With DFT (r2SCAN), we obtain for wurtzite-stannite CdCu2S4Si (+1.5% strain applied along the [010] axis) a largest Cu–ligand distance in the first coordination shell of 2.328 Å and an average transverse strain of -0.444 %.
With DFT (r2SCAN), we obtain for RhCuTe4 [P2/m] (-0.8% uniaxial strain along [100]) a largest Cu–ligand distance in the first coordination shell of 3.101 Å and an average transverse strain of 0.104 %.
With DFT (r2SCAN), we obtain for CuRu4Ta3 [Pmmm, #47] a largest Cu–ligand distance in the first coordination shell of 3.229 Å.
With DFT (r2SCAN), we obtain for monoclinic copper germanium sulfide (+1.6% strain applied along the [001] axis) a largest Cu–ligand distance in the first coordination shell of 2.305 Å and an average transverse strain of -0.459 %.
Calculations on Cu2HgGeS2Te2 [Fmm2] (-1.6% biaxial strain in the (010) plane) with DFT (r2SCAN) yield a largest Cu–ligand distance in the first coordination shell of 2.552 Å and a lattice strain perpendicular to the (010) planes of 1.115 %.
With DFT (r2SCAN), we obtain for CuSi [Immm, #71] (under an applied pressure of 7.5 GPa) a largest Cu–ligand distance in the first coordination shell of 2.682 Å and a volume strain εV of -5.269 %.
Calculations on Cu2S3Si [Cmc2_1, #36] with DFT (r2SCAN) yield a largest Cu–ligand distance in the first coordination shell of 2.307 Å.
With DFT (PBEsol), we obtain for CuLaS3Sn [P2_1/m, #11] ((001) biaxial strain, ε = -2%) a largest Cu–ligand distance in the first coordination shell of 2.427 Å and a lattice strain perpendicular to the (001) planes of 2.043 %.
Calculations on SrCuAgGeS3Se [P1] (at 4 GPa) with DFT (PBEsol) yield a largest Cu–ligand distance in the first coordination shell of 2.371 Å and a volume strain εV of -6.789 %.
With DFT (PBEsol), we obtain for CuIrTi [Cmcm, #63] (under an applied pressure of 2.5 GPa) a largest Cu–ligand distance in the first coordination shell of 3.200 Å and a volume strain εV of -1.200 %.
With r2SCAN+D3(BJ), we obtain for orthorhombic copper germanate (remark: not the ground state) a largest Cu–ligand distance in the first coordination shell of 1.933 Å.
Calculations on Cu2NiSiO4 [P2/m] (-1.6% uniaxial strain along [001]) with hybrid DFT (HSE06) yield a largest Cu–ligand distance in the first coordination shell of 1.850 Å and an average transverse strain of 0.560 %.
With r2SCAN+D3(BJ), we obtain for Cl3Cu [C2/m, #12] (-1.2% strain applied along the [001] axis) a largest Cu–ligand distance in the first coordination shell of 2.333 Å and an average transverse strain of 0.246 %.
With DFT (r2SCAN), we obtain for AgCuGa2Te3S [Cm] (-1.5% biaxial strain in the (001) plane) a largest Cu–ligand distance in the first coordination shell of 2.275 Å and a lattice strain perpendicular to the (001) planes of 1.787 %.
With DFT (r2SCAN), we obtain for CdCu2SSnTe3 [Cm, #8] (under an applied pressure of 1.5 GPa) a largest Cu–ligand distance in the first coordination shell of 2.269 Å and a volume strain εV of -2.609 %.
With DFT (r2SCAN), we obtain for V6Pd2CuAu [Amm2] a largest Cu–ligand distance in the first coordination shell of 3.228 Å.